Simulation summary

formula, symmetry, functional, result
PdNi8Co2, C2/m, DFT-r2SCAN, saturation magnetization 0.95 T; P(E_F) -73 %
PuNiTlS3, Cmcm, DFT-r2SCAN, saturation magnetization 0.25 T; P(E_F) 100 %
GaPt3Mn2, C2/m, DFT-r2SCAN, saturation magnetization 0.58 T; P(E_F) 0.0 %
BaAgSn, P63/mmc, DFT-r2SCAN, saturation magnetization 0.029 T; P(E_F) -60 %
RhNi4Sc, F-43m, DFT-r2SCAN, saturation magnetization 0.41 T; P(E_F) -68 %
PtCo6Y12, Im-3, DFT-r2SCAN, saturation magnetization 0.003 T; P(E_F) 44 %
FeCaNaF6, P321, r2SCAN+U, saturation magnetization 0.47 T
V3Ti2Cu15S20, P-42m, DFT-r2SCAN, saturation magnetization 0.017 T; P(E_F) -40 %
PaOTe, P4/nmm, r2SCAN+rVV10, saturation magnetization 0.18 T; P(E_F) 89 %
In2NiY5, Pbam, DFT-r2SCAN, saturation magnetization 0.012 T; P(E_F) 7 %
PaCaCl6, C2/m, r2SCAN+rVV10, saturation magnetization 0.049 T
VInZnF6, C2, r2SCAN+U, saturation magnetization 0.16 T
ZrLi6KO6, R-3m, DFT-r2SCAN, saturation magnetization 0.080 T; P(E_F) -99 %
zinc-blende chromium nitride, -, DFT-r2SCAN, saturation magnetization 1.17 T; P(E_F) -3 %
PtCu2Li3O6, C2/m, DFT-r2SCAN, saturation magnetization 0.32 T; P(E_F) -100 %
C19H14ClCuN3O, P-1, r2SCAN+rVV10, saturation magnetization 0.029 T